Calculated properties

According to rev-vdW-DF2, the band of the Mo-O stretch of O bonded to Mo (one mode per cell) at the reacting site before the step O-H* + O-MoOCl3* → (O)2MoOCl2* + HCl (earlier: MoOCl4 binds at O-H and loses Cl as HCl) on amorphous SiO2 surface model (OH coverage = 4.1 nm⁻²) (in-plane cell area of 1.5 nm²) (remark: not checked against measurements; one small patch, and a learned potential made the glass) has an infrared intensity (per cell, field normal to the surface) of 0.0 km/mol.